DFT results

compound & case & method & remark & net growth per cycle (GPC) of Ru at 300 °C [atoms/nm²] \\
\hline
thermal ALD of Ru on Ru(10-15) from Ru(EtCp)2, then N2H4 & doses: 10 Pa for 2 s then 100 Pa for 10 s, with 5 s purges & a mean-field microkinetic model on optB88-vdW//rev-vdW-DF2 (worse than guessing on published processes) & this model missed its lab check; every site acts as a step edge in the model; the precursor already loosens a ligand as it lands; the model has no sink for the precursor's carbon, so any that stays limits growth; no growth of Ru, with solid C favoured; that may be false, as this functional puts deposition too far uphill; not yet steady & 0.0073 \\